DFT results

| Compound | Space group | Case | Method | Remark | Result |
|---|---|---|---|---|---|
| Si2H6* → 2 SiH3* over Si-terminated tetragonal MoSi2(112) bearing 6.5 Br atoms/nm² | - | surface cell area 1.24 nm² | harmonic transition-state theory on optB88-vdW//rev-vdW-DF2 | the same calculation in rev-vdW-DF2 missed its lab check on clean surfaces' barriers; the surface itself rearranges; the layer rearranges into a higher form than its reference, and a lower one may exist; the layer has a lower arrangement that the search missed; DFT didn't follow the whole path | 300 °C reverse rate constant per site at unit coverages, log10(k/s⁻¹) -3.1 |
| clean W(110) | - | band of the antisymmetric Mo-F stretch of F bonded to Mo and W (mixed with the W-F stretch of F bonded to Mo and W; 2 modes per cell) at the reacting site after the step MoF6 → MoF5* + F*, cell area 1.1 nm² | DFT-PBEsol | not checked against measurements; the product may have lower forms | infrared intensity I⊥ (per cell, field perpendicular to the surface plane) 0.2 km/mol |
| monoclinic gallium oxide | - | substitutional Be on the Ga site (Be(Ga)), charge +1, spin 1, on the Ga site with 4 O at a mean 1.84 Å, about C1 symmetry, nucleus: O with 1 Be at 1.73 Å and 2 Ga at 1.93 to 2.13 Å, 2.67 Å from the atom with the most spin | DFT-HSE06 | a lower, rearranged state exists | principal component of A(¹⁷O) with the smallest absolute value 24.6 MHz; ¹⁷O principal hyperfine coupling constant (middle by magnitude) 24.8 MHz; largest-magnitude principal value of the ¹⁷O hyperfine tensor -148 MHz; core contribution to the ¹⁷O Fermi contact term 49.8 MHz |
| HfC (hafnium carbide) | Fm-3m | Au diffusing by the vacancy mechanism, occupying the Hf lattice site, associated with a missing Hf atom | optB86b-vdW on r2SCAN geometries | the same calculation in r2SCAN missed its lab check; an upper bound; a lower path may be missing | activation energy of diffusion at a fixed vacancy concentration 1.62 eV |
| a-InGaZnO (In:Ga:Zn = 5:1:6) | - | O atom (bonded to 1 In and 3 Zn at 1.89 to 2.29 Å), quenched, defect-free, sample ID 5 | HSE06 on r2SCAN geometries | such values missed their lab check; a learned potential made the glass | ¹⁷O QCC (C_Q) 2.57 MHz |
| ZnSe (F-43m) with Na on 1.56% of the Zn sites (3.4×10²⁰ cm⁻³) | - | periodic array of neutral dopants, at the undoped r2SCAN lattice, no spin-orbit coupling | LAK on r2SCAN geometries | not checked against measurements | depth of the Fermi level below the VBM 0.079 eV; height of the conduction-band minimum (CBM) above the Fermi energy 2.395 eV |
| the aqueous cleavage of the Si-Cl bond of SiH(SiH3)2-Cl (a cluster model of silicon after a halogen's etch) by HF | - | 3 further explicit waters, etchant at 1 mol/L, associative path | r2SCAN-D4/SMD//B3LYP-D4 | this method missed its lab check; in ωB97M-V/SMD it lies below a neighboring minimum, so is no barrier from that side | Gibbs free energy change from the isolated reactants to the second transition state (hydrogen transfer) at 25 °C -1.5 kJ mol⁻¹ |
| Si(111), with one H on each top Si atom | - | etch step (*Si)SiBr3 + HBr(g) → *SiH + SiBr4(g) (HBr breaking the last Si-Si back bond; once the site has reacted with 2 HBr), 1.15 nm² cell | RPBE//r2SCAN+rVV10 | r2SCAN+rVV10 missed its lab check on barriers; may include the relief of strain in an etched pit | reverse activation barrier with respect to the adsorbed final state 2.63 eV |
| (Mg, Nb)-codoped t-ZrO2 (P42/nmc) with dopants on 6.25% and 12.5% of cation sites, respectively | - | fully relaxed, single Zr26Nb4Mg2O64 SQS | DFT-PBEsol | not checked against measurements | mean high-frequency relative permittivity 5.65 |
| a-InGaO (In:Ga = 2:1) | - | In atom (bonded to 5 O; 3.64 Å from the defect) at an O vacancy (charge +2; the missing O was bonded to 2 In and 1 Ga; nearest metals Ga at 2.1 Å, In at 2.3 Å, In at 2.4 Å, In at 3.4 Å and In at 3.6 Å) | HSE06 on r2SCAN geometries | such values missed their lab check, which had only other elements; a learned potential made the glass | nuclear quadrupole interaction constant C_Q(¹¹⁵In) -285 MHz |
| GeO2(110) (rutile, P4_2/mnm, clean surface) | - | etch step CH3F(g) → CH3 (on 1 O) + F (on 1 Ge) (CH3F breaking its C-F bond), 1.07 nm² surface cell | transition-state theory on RPBE//r2SCAN+rVV10 | not checked against measurements; sensitive to the slab's thickness | log10(r/s⁻¹) for barrier crossing per vacant site from the gas at 1 Torr and 25 °C -23.9; log10(r/s⁻¹) for barrier crossing per vacant site from the gas at 1 Torr and 250 °C -12.7; log10(r/s⁻¹) for barrier crossing per vacant site from the gas at 1 Torr and 600 °C -6.5 |
| monoclinic ZrO2 | P21/c | Ge on Zr's site next to Mg on Zr's site, charge -1, spin 1/2, about C1 symmetry, nucleus: O with 1 Ge at 1.85 Å and 1 Zr at 2.16 Å, with the most spin | DFT-HSE06 | this charge is never the stable one | principal component of A(¹⁷O) with the smallest absolute value 39.4 MHz; ¹⁷O principal hyperfine coupling constant (middle by magnitude) 41.2 MHz; largest-magnitude principal value of the ¹⁷O hyperfine tensor -244 MHz; core contribution to the ¹⁷O Fermi contact term 82.1 MHz |
| out-diffusion of B at the δ-Ni2Si(100) surface terminated by Ni | - | in the b < a < c setting, B surface density 1.9 atoms/nm², from the most stable site in the top 2.15 Å to the most stable adsorbed site | rev-vdW-DF2 | not checked against measurements | overall classical barrier height (ZPE excluded) 1.23 eV; shift in activation energy due to zero-point vibrations 0.01 eV; preexponential factor A at 300 °C 4.6e+12 s⁻¹ |
| quartz (silica) | P3_221 | complex of the Cu interstitial and substitutional Ga on the Si site (Cu(i)–Ga(Si)), charge -1, spin 1/2, about C1 symmetry, nucleus: Ga with 4 O at 1.77 to 1.85 Å, part of the defect, 2.82 Å from the atom with the most spin | PBEsol on HSE06 geometries | this charge is never the stable one; the isotropic part lacks core polarization | isotropic hf interaction constant a of ⁶⁹Ga 20.5 MHz; b(⁶⁹Ga) (axial hf term, A∥ = a + 2b) 0.28 MHz |
| cluster of 4 bismuth atoms on hydroxylated monoclinic HfO2(-111) with 2.3 terminal OH per nm² and 2.3 bridging OH per nm² | - | most favorable adsorption geometry found, cluster unreacted with the surface | DFT-PBEsol | the same calculation in r2SCAN+rVV10 missed its lab check | average adatom–adatom binding energy per atom of the cluster, isolated-adatom reference (positive = attractive) 1.79 eV; single-atom removal energy, referenced to an isolated adatom on the surface 2.89 eV; average binding energy per atom of the supported cluster, free-atom reference (positive = bound) 2.51 eV; splitting energy into 2-atom + 2-atom adsorbed clusters 2.36 eV |
| the second transition state in the aqueous cleavage of the Ge-H bond of GeH2(SiH3)-H (a cluster model of SiGe) by NH2O⁻ | - | 3 further explicit waters, etchant at 1 mol/L, associative path; at this point: Ge-H breaks and H transfer | B3LYP-D4/C-PCM | - | germanium–hydrogen separation along the bond to the leaving group 2.198 angstrom; absolute value of the imaginary frequency 823 cm⁻¹ |